Computed values

Calculations on the (110) surface of AgKC2 (P4/mmm) (thickness t = 6.0 Å) with r2SCAN+rVV10 yield a theoretical energy band gap of 3.0 eV. Calculations on the (110) surface of Sc5Bi4Se (I4/mmm) (11.7 Å film) with HISS yield a theoretical energy band gap of 0.0 eV. Calculations on PtRu2W (Cmcm) with HSE06 yield a theoretical energy band gap of 0.0 eV. With TASK, we obtain for Fr5Br4I (Immm) a theoretical energy band gap of 6.5 eV. Calculations on the (110) surface of RhZrAs (F-43m) (thickness t = 4.3 Å) with WC yield a theoretical energy band gap of 0.4 eV. Calculations on the (100) surface of CuUSb2 (P4/nmm) (thickness t = 8.6 Å) with optB86b-vdW+SOC yield a theoretical energy band gap of 0.0 eV. Calculations on the (010) surface of TiTaNi2Si2 (Amm2) (5.9 Å film) with r2SCAN yield a theoretical energy band gap of 0.0 eV. With HSE06, we obtain for Ag5ZnP (P4/mmm) a theoretical energy band gap of 0.0 eV. With HSE06, we obtain for CdCu2GeS2Se2 (Fmm2) a theoretical energy band gap of 1.3 eV. Calculations on the (110) surface of FeTa (Pm-3m) (thickness t = 8.6 Å) with HSE06 yield a theoretical energy band gap of 0.0 eV. Calculations on the (110) surface of NiIr4Ru4 (I4/mmm) (thickness t = 11.3 Å) with LDA yield a theoretical energy band gap of 0.0 eV. With r2SCAN+SOC, we obtain for the (001) surface of Pt3Ti2 (Cmcm) (thickness t = 6.9 Å) a theoretical energy band gap of 0.0 eV. With HSE12, we obtain for the (001) surface of Rb2Te5 (C2/m) (thickness t = 5.1 Å) a theoretical energy band gap of 1.5 eV. Calculations on the (001) surface of Zr2HfCN2 (I4/mmm) (thickness t = 13.8 Å) with HSE06 yield a theoretical energy band gap of 0.0 eV. Calculations on ZnHf2C (R-3m) with HSE06 yield a theoretical energy band gap of 0.0 eV. With PBEsol, we obtain for RaRhF6 (R-3m) a theoretical energy band gap of 0.0 eV. Calculations on Ni9Ca2Sr (R-3m) with PBEsol+DMFT yield a theoretical energy band gap of 0.0 eV. Calculations on the (001) surface of Ni5Pt6P (Immm) (thickness t = 17.2 Å) with r2SCAN yield a theoretical energy band gap of 0.0 eV. Calculations on the (010) surface of Rh2V (Pnma) (thickness t = 8.1 Å) with HSE06 yield a theoretical energy band gap of 0.0 eV. With HISS, we obtain for PdCrP (P-62m) a theoretical energy band gap of 0.0 eV. Calculations on the (001) surface of Ba2Se3 (P-1) (thickness t = 6.5 Å) with HSE06 yield a theoretical energy band gap of 2.5 eV. With r2SCAN, we obtain for TiIrCoAl (P4mm) a theoretical energy band gap of 0.0 eV. Calculations on the (110) surface of Cu3NiPt2 (C2/m) (thickness t = 10.1 Å) with LDA yield a theoretical energy band gap of 0.0 eV. Calculations on ZnPdRhMg (F-43m) with PBEsol yield a theoretical energy band gap of 0.0 eV.